ωB97M-V/SMD//B3LYP-D4 run on second transition state in the aqueous oxidation of the Si-P bond of Si(OH)3-PH2 (a cluster model of phosphorus-doped silicon) by peracetic acid, 3 further explicit waters, etchant at 1 mol/L, multistep oxidation; at this point: Si-O forms finished: Wiberg bond order (WBO) of the silicon–phosphorus bond to the leaving group = 0.73, charge of the central Si in Knizia's intrinsic atomic orbital scheme = 1.63 e, IAO charge on the leaving P = 0.96 e, Wiberg bond order of the Si–O bond being formed = 0.18
ωB97M-V/SMD//B3LYP-D4 run on first intermediate in the aqueous oxidation of the Si-P bond of SiH2(OH)-PH2 (a cluster model of phosphorus-doped silicon) by H2SO5, 3 further explicit waters, etchant at 1 mol/L, its parts already together, multistep oxidation; at this point: with the bond whole after the oxidant has split finished: Wiberg bond order (WBO) of the silicon–phosphorus bond to the leaving group = 0.79, charge of the central Si in Knizia's intrinsic atomic orbital scheme = 1.03 e, IAO charge on the leaving P = 0.94 e